crystal & space group & case & functional & DOS near E$_{F}$ (about ±0.2 eV) [states/eV per atom] \\
\hline
MgPbSSe & #123 & constrained to the MgCdSSe lattice & WC & 0.032 \\
TaPd$_{6}$Sn & #123 & - & r2SCAN+rVV10 & 0.434 \\